Simulation summary

formula  case  functional  E_mig [eV]
zinc-blende InP  vacancy-assisted diffusion of substitutional nitrogen on phosphorus sites, path: the lowest for long-range travel, charge -1  r²SCAN  2.00